Simulation summary

HfZrO4 [Pc], Al on Hf's site next to W on Hf's site, polar orthorhombic phase, Hf and Zr in alternate (001) planes, charge 0, spin 1/2, about C1 symmetry, nucleus: O with 1 W at 2.04 Å, 2 Zr at 2.15 to 2.34 Å and 1 Hf at 2.31 Å, 2.04 Å from the atom with the most spin
functional: r²SCAN on HSE06 geometries
quadrupole coupling eQVzz/h of ¹⁷O: -2.01 MHz
net spin on the atom (in its Voronoi cell): 0.042 electrons